DFT results

rhombohedral ordered Mg0.5Zn0.5O (R3m), (11-20) facet, 9.8 Å film / PBE / electron affinity 3.71 eV
ilmenite NbLiO3, Ge-on-Nb substitution, 1 in 8 / PBE / net magnetic moment of the simulation cell (spin only) 1 μ_B / maximum site-projected spin moment 0.214 μ_B